Simulation summary

[PBEsol on HSE06 geometries] diamond cubic silicon [#227], H_i-Ag_Si associate, charge +1, spin 1/2, about C1 symmetry, nucleus: Si with 3 Si at 2.31 to 2.38 Å and 1 Ag at 2.40 Å, 4.16 Å from the atom with the most spin: spin density integrated over the atom's Voronoi cell = 0.080 electrons
[HSE06+rVV10 on r²SCAN+rVV10 geometries] 1H-WS2 monolayer, free-standing, with two side-by-side S vacancies in the upper S plane and one Zn atom, where it lands from above, in a periodic sheet of 79 atoms: E_HOMO − E_vac (atom side) = -5.50 eV, E_LUMO vs. vacuum level on the side with the atom = -4.47 eV
[HSE06 (partly with r²SCAN force constants) + T-matrix and Boltzmann transport] 3C-SiC [F-43m], Mg on Si's site, charge -2, no free-carrier scattering, 1e20 defects/cm³ (remark: the same calculation in r2SCAN missed its lab check on dopants that give free carriers; the defect's scattering is probably a little low; may not be converged in the phonon mesh): lattice thermal conductivity κL at 200 K = 580 W/m-K, lattice thermal conductivity κL at 400 K = 258 W/m-K, lattice thermal conductivity κL at 600 K = 171 W/m-K
[scalar-relativistic ωB97M-V] an isolated pair of neutral Li and Au atoms, lowest electronic state found, relative to the separate atoms (remark: not checked against measurements): two-body interaction energy at 0.125 Å separation = 9759.6 eV, two-body interaction energy at 0.15 Å separation = 6927.5 eV, two-body interaction energy at 0.2 Å separation = 3831.1 eV, two-body interaction energy at 0.25 Å separation = 2350.0 eV, two-body interaction energy at 0.3 Å separation = 1548.5 eV, two-body interaction energy at 0.35 Å separation = 1061.9 eV